| crystal | space group | system | functional | CBM effective mass [mₑ] |
|---|---|---|---|---|
| ordered Cd0.4Zn0.6S | R3m | -3% biaxial strain in (11-20), no Poisson relaxation | mBJ | 0.27 |